Simulation summary

Within r2SCAN+U shifted to the HSE06 gap, AcMo(PO4)2 [P-3] is found to have a long-wavelength refractive index of 1.81, a high-frequency dielectric constant of 3.29, a 589 nm refractive index of 1.84, a double refraction at long wavelengths of 0.034, a double refraction for 589 nm light of 0.036 and an Abbe's number of 49.
BaAg7Al5 [Imm2, no. 44] was studied in r²SCAN, where its average QTAIM atomic volume of Ba equals 23.8 Å³, its average QTAIM atomic volume of Ag equals 21.2 Å³ and its average QTAIM atomic volume of Al equals 14.2 Å³.
Ca3YMn3O3(BO3)4 [Pm] was studied in r2SCAN+U, where its hole effective density of states (Nv) at room temperature equals 1.8e+20 per cm³, its VB1–VB2 splitting in the spin channel of the VBM equals 0.02 eV and its energy spacing ΔE between the α- and β-spin valence-band tops equals 1.45 eV.
PbPaBr6 [R-3] was studied in r2SCAN+rVV10 shifted to the HSE06 gap, where its direct absorption onset at α = 1 μm⁻¹ equals 4.62 eV, its calculated absorption onset energy minus bandgap equals 1.55 eV, its direct absorption onset at α = 10 μm⁻¹ equals 5.22 eV, its α at 589 nm (direct transitions only) equals 0.00 per μm and its photovoltaic efficiency limit of a 0.5 μm film from direct optical transitions equals 0.6 %.
Sr2Pb2HoCu3O8 [P2_1/c, no. 14] was studied in r2SCAN+U, where its net moment of the non-4f electrons equals 0.00 μB per formula unit.
ordered LaNi2Ge0.5Si1.5 [P-4m2, no. 115] was studied in r²SCAN, where its Fermi-level density of states equals 0.64 per eV per atom.
K2Fe(CO3)(PO4) [P2_1/m, no. 11] was studied in HSE, where its calculated Eg (direct) equals 3.51 eV.
Within HSE, NaLiNpO4 [Imma, no. 74] is found to have a calculated Eg (direct) of 3.59 eV.
Within r²SCAN, La2NSeF [C2/m, no. 12] is found to have a calculated energy gap of 2.38 eV.
C17H18O [P-1, no. 2] was studied in r2SCAN+SOC, where its band gap Eg including spin-orbit coupling (r2SCAN) equals 3.80 eV.
CaTcO4Br [C2/m, no. 12] was studied in r²SCAN, where its me* equals 5.10 m_0.
Ta2FeNi [Amm2, no. 38] was studied in r²SCAN, where its average QTAIM atomic volume of Ta equals 14.1 Å³, its average QTAIM atomic volume of Fe equals 14.4 Å³ and its average QTAIM atomic volume of Ni equals 14.3 Å³.